With DFT (r2SCAN), we obtain for Bi2SiO5 [Cmc21] (+3.6% shear strain between [001] and [010]) an average distance from each atom to its closest neighbor of 1.892 Å, a minimum first-shell distance around Bi of 2.156 Å and a first-shell Bi bond distance (max.) of 2.628 Å.